DFT results

formula  symmetry  case  functional  cubic forces at classical thermal displacements percent of harmonic  four phonon percent of heat carrying phonons scattering  tunnelling percent of conductivity
GaSe2  P1  600 K  r2SCAN+rVV10  26  15  5